Calculated properties

Crystal & Symmetry & Functional & Electronic density of states near the Fermi level (within about 0.2 eV) [states/eV per atom] \\
\hline
ZrTaS2Te2 & P3m1 & LDA & 0.605 \\